Calculated properties

Ca$_5$Ni$_2$Sb(105) (space group I4/mcm) (non-spin-polarized) was studied in DFT-PBEsol, where its surface energy γ equals 0.75 J/m2.